As measured, Nb (Im-3m) has a refractive index of 2.26 (at 472 nm, bulk sample). When Nb is calculated with DFT (r2SCAN) (remark: doubtful: two programs disagree under PBEsol), the n at 589 nm is 2.954.